| crystal | space group | system | functional | remark | result |
|---|---|---|---|---|---|
| Ni4AgIn | F-43m | neutral v_Ag, simulation box of 24 atoms | HSE06 hybrid DFT | not the ground state; doubtful | electronic DOS in a window of about ±0.4 eV centered on the Fermi energy 0.663 states/eV per atom |
| Fe2Co3PdPt | Cm | - | PBEsol+DMFT | - | largest long-lived d-shell local moment in the paramagnetic state 2.228 Bohr magnetons; largest instantaneous d-shell magnetic moment 2.606 Bohr magnetons |
| Ge6Si5C | Pm | P substituting for Si (site 2 of 5), 1 in 10 | r2SCAN meta-GGA | - | substitution energy 0.14 eV |
| ordered Ta0.875Nb0.125N | P-6m2 | - | DFT (PBEsol) | - | electronic DOS in a window of about ±0.4 eV centered on the Fermi energy 0.179 states/eV per atom; highest zone-center phonon frequency of the computed cell 672.0 cm-1; mixing enthalpy with respect to P63/mmc NbN and P63/mmc TaN -1.913 meV/atom |
| BaMg3(0001) surface | P63/mmc | 8.1 Å thick | DFT (PBEsol) | - | E_vac − E_F 2.64 eV |
| Hf3Rh4In | R-3m | neutral Hf_Rh (8-fold site), 32-atom supercell, referenced to the pure elements | r2SCAN meta-GGA | - | defect formation energy 2.88 eV |
| ScPd6Ge2 | P-62m | - | SCAN+rVV10 | - | electronic DOS in a window of about ±0.4 eV centered on the Fermi energy 0.300 states/eV per atom |
| MgAgInS3 | Cm | - | CAM-B3LYP | - | theoretical bandgap 4.54 eV |